Computed values

vacancy-ordered double perovskite Rb$_2$SeBr$_6$, +1.2% [111] uniaxial strain by SevenNet-l3i5 (machine-learned potential) => average volume per atom 35.9 Å³/atom
Fe$_2$Ni$_7$ (P-62m), +2.4% isotropic strain within the (10-10) plane by PET-OMat-S (machine-learned potential) => average volume per atom 11.4 Å³/atom
Sc4O3 (I4/mmm) by revTPSS => electronic DOS in a window of about ±0.2 eV centered on the Fermi energy 0.637 states/eV per atom
VNb$_2$Mo$_4$ (R3m) by PBEsol => average volume per atom 16.0 Å³/atom
Na$_4$HgP$_2$ (R-3m), +1.5% strain along [0001], no Poisson relaxation by PBEsol => directional harmonic mean hole mass ⟨1/m$_h$*⟩⁻¹ 0.730 m_0, strain energy 0.923 meV per atom, axial stress under uniaxial loading (tensile positive) 0.951 GPa
HfRh$_4$Cu$_2$Si (P4/mmm) by PBEsol => frequency of the lowest Γ-point optical mode (negative values denote imaginary frequencies) 109.7 cm⁻¹
In$_3$GaO (Pm-3m), fixed Y$_3$GaO cell by TM => calculated electronic band gap 0.00 eV
MgAuSb (F-43m) by r2SCAN+D3(BJ) => calculated electronic band gap 0.00 eV